crystal & system & functional & ionization energy [eV] \\
\hline
tapiolite-(Mn) (manganese tantalate) & (110) facet & r²SCAN+U & 6.5 \\